Computed values

We ran r²SCAN+rVV10 on diethyl sulfide adsorbed on bare Mo(110) surface (simulation cell cross-section 1.12 nm²) and found that its change in surface dipole moment per simulation cell upon adsorption (positive when its positive end faces outward) is 0.70 e Å, its adsorption-induced work function change is -1.16 eV, its zero-point energy correction to the adsorption energy is 0.00 eV and its harmonic entropy change of adsorption, ΔS_ads(250 °C, 1 bar) is -173 J/(mol K).

We ran r²SCAN+rVV10 on bis(cyclopentadienyl)ruthenium adsorbed on amorphous Ta2O5 with 4.7 OH per nm² (1.27 nm² cell) (remark: one patch of a glass that a learned potential made; the slab has a lower form) and found that its change in surface dipole moment per simulation cell upon adsorption (positive when its positive end faces outward) is 0.15 e Å, its zero-point energy correction to the adsorption energy is 0.05 eV and its harmonic entropy change of adsorption, ΔS_ads(250 °C, 1 bar) is -167 J/(mol K).

When bis(cyclopentadienyl)dimethylhafnium adsorbed on bare Cu(111) surface (simulation cell cross-section 0.88 nm²) is calculated with r²SCAN+rVV10, the change in surface dipole moment per simulation cell upon adsorption (positive when its positive end faces outward) is 0.50 e Å, the adsorption-induced work function change is -1.01 eV, the zero-point energy correction to the adsorption energy is -0.02 eV and the harmonic entropy change of adsorption, ΔS_ads(250 °C, 1 bar) is -180 J/(mol K).

When chlorotrimethylsilane adsorbed on amorphous HfO2 with 6.7 OH per nm² (1.19 nm² cell) is calculated with r²SCAN+rVV10 (remark: one patch of a glass that a learned potential made), the change in surface dipole moment per simulation cell upon adsorption (positive when its positive end faces outward) is 0.24 e Å, the zero-point energy correction to the adsorption energy is 0.02 eV and the harmonic entropy change of adsorption, ΔS_ads(250 °C, 1 bar) is -157 J/(mol K).